According to r2SCAN meta-GGA, Hf3Zr3ZnSb2 [P-62m] has a permittivity at 633 nm (ε1) of 3.8 and a permittivity at 633 nm (ε2) of 19.

According to r2SCAN meta-GGA, SrIn<sub>2</sub>Sn<sub>2</sub> [I4/mmm] has a permittivity at 633 nm (ε1) of 4.9 and a permittivity at 633 nm (ε2) of 25.

At the r2SCAN meta-GGA level, La2Pt4Al3Sn [P-4m2] shows a permittivity at 633 nm (ε1) of -5.6 and a permittivity at 633 nm (ε2) of 14.

At the r2SCAN meta-GGA level, HfVPd6 intermetallic [P4/mmm] shows a permittivity at 633 nm (ε1) of 19 and a permittivity at 633 nm (ε2) of 39.

According to r2SCAN meta-GGA, Sc6CP2Se3 [C2/m] has a permittivity at 633 nm (ε1) of 10 and a permittivity at 633 nm (ε2) of 4.4.

According to r2SCAN meta-GGA, Tm<sub>2</sub>OsB<sub>6</sub> [Pbam] has a permittivity at 633 nm (ε1) of 15 and a permittivity at 633 nm (ε2) of 13.

According to r2SCAN meta-GGA, Mg<sub>2</sub>HfAl<sub>5</sub> [I4/mmm] has a permittivity at 633 nm (ε1) of -6.2 and a permittivity at 633 nm (ε2) of 37.

According to r2SCAN meta-GGA, Ni6GaAl [P4/mmm] has a permittivity at 633 nm (ε1) of -13 and a permittivity at 633 nm (ε2) of 25.

According to r2SCAN meta-GGA, La4Ni2Hg3 [P2/m] has a permittivity at 633 nm (ε1) of -5.2 and a permittivity at 633 nm (ε2) of 18.

According to r2SCAN meta-GGA, EuCdSn [P6<sub>3</sub>mc] has a permittivity at 633 nm (ε1) of 22 and a permittivity at 633 nm (ε2) of 32.

At the r2SCAN meta-GGA level, KRu<sub>2</sub>P<sub>2</sub> [I4/mmm] shows a permittivity at 633 nm (ε1) of 7.2 and a permittivity at 633 nm (ε2) of 7.1.

At the r2SCAN meta-GGA level, Y<sub>5</sub>PtS<sub>4</sub> [I4/mmm] shows a permittivity at 633 nm (ε1) of -4.3 and a permittivity at 633 nm (ε2) of 4.5.

At the r2SCAN meta-GGA level, Ti<sub>2</sub>Ga<sub>3</sub>Al<sub>4</sub> [C2/m] shows a permittivity at 633 nm (ε1) of 11 and a permittivity at 633 nm (ε2) of 37.

According to r2SCAN meta-GGA, AcAuZn [P6<sub>3</sub>/mmc] has a permittivity at 633 nm (ε1) of -15 and a permittivity at 633 nm (ε2) of 11.

At the r2SCAN meta-GGA level, ZrTaMn2 [P4/mmm] shows a permittivity at 633 nm (ε1) of 15 and a permittivity at 633 nm (ε2) of 27.

According to r2SCAN meta-GGA, Sc<sub>3</sub>CuAl<sub>3</sub>Ge<sub>2</sub> [P-62m] has a permittivity at 633 nm (ε1) of 2.3 and a permittivity at 633 nm (ε2) of 26.

At the r2SCAN meta-GGA level, DyPt2In intermetallic [P6_3/mmc] shows a permittivity at 633 nm (ε1) of -3.9 and a permittivity at 633 nm (ε2) of 13.

At the r2SCAN meta-GGA level, Zr<sub>3</sub>C<sub>2</sub>O [C2/m] shows a permittivity at 633 nm (ε1) of -4.0 and a permittivity at 633 nm (ε2) of 5.9.

At the r2SCAN meta-GGA level, YbNb(BO<sub>3</sub>)<sub>2</sub> [R-3] shows a permittivity at 633 nm (ε1) of 3.7 and a permittivity at 633 nm (ε2) of 0.05.

According to r2SCAN meta-GGA, HfTiNb<sub>14</sub> [Cmmm] has a permittivity at 633 nm (ε1) of -5.1 and a permittivity at 633 nm (ε2) of 15.

According to r2SCAN meta-GGA, Cu7Zn2Al2 [Imm2] has a permittivity at 633 nm (ε1) of -11 and a permittivity at 633 nm (ε2) of 16.

According to r2SCAN meta-GGA, LaGa<sub>2</sub>Al<sub>4</sub> [Cmmm] has a permittivity at 633 nm (ε1) of -16 and a permittivity at 633 nm (ε2) of 38.

According to r2SCAN meta-GGA, SrPd3Ag2 [P6/mmm] has a permittivity at 633 nm (ε1) of -5.3 and a permittivity at 633 nm (ε2) of 17.

According to r2SCAN meta-GGA, Sc<sub>4</sub>Cu<sub>3</sub>Ag [Pmmm] has a permittivity at 633 nm (ε1) of -2.6 and a permittivity at 633 nm (ε2) of 6.8.